First-principles data

crystal; symmetry; method; cell volume per atom [Å^3/atom]
Zr2PdZn; P4/mmm; PET-OMat-S (machine-learned potential); 18.7
SrMgO4; P21/c; DFT-PBEsol; 11.9